DFT results

Calculations on TaRu3 (P-6m2) with DFT (r2SCAN) yield a density of 13.73 g/cm³, an energy above competing phases of 311 meV/atom, a cohesive energy of 6.67 eV/atom and a states at Fermi level of 0.95 per eV per atom.

Calculations on PbLa3Sb4Se4S8 (P1) with r²SCAN+rVV10 yield a bulk modulus of 42 GPa.

Calculations on Gd3Al5O12 (Ia-3d) with r²SCAN+U, at the ground state's structure yield an estimated depth of Ce³⁺'s 5d level below the conduction band of 0.35 eV.

Calculations on the (0001) surface of Nb9Se16 (P-3m1) with vdW-DF-cx yield a surface energy of 0.24 J/m2.

With r²SCAN+rVV10, we obtain for the (111) face of K2HgTe (Fm-3m) an ionization energy of 3.67 eV.

With r²SCAN+U, we obtain for an oxygen interstitial in Ba3CaLaFe5O13 (P4/mmm) a binding energy of one added O atom of 0.57 eV, a volume that one added O atom takes up of -1.0 Å³, a change of the cell's net moment with one O atom added of 0.85 μB and a size of the change of volume on adding one O atom of 1.0 Å³.

With DFT (r2SCAN), we obtain for Ba2Sc2(B2O5)(BO3)2 (P21/c) a density of 4.15 g/cm³, an energy above competing phases of 27 meV/atom and a cohesive energy of 6.72 eV/atom.

With DFT (r2SCAN), we obtain for UZr2C3 (P-3m1) a shear modulus of 132 GPa and a Young's modulus of 326 GPa.

Calculations on the (001) face of ZrGe (zirconium monogermanide) (Pnma) with DFT (r2SCAN) yield a surface energy of 1.41 J/m2.

With r²SCAN+D4, we obtain for Lu2HfS5 (P-1) a shear modulus of 24 GPa and a Young's modulus of 58 GPa.

Calculations on Na2Mn13Ge3 (I4/mmm) with DFT (r2SCAN) yield a formation energy of -0.09 eV/atom.

With DFT (r2SCAN), we obtain for the (010) face of K3AuO2 (Ibam) a surface energy of 0.41 J/m2.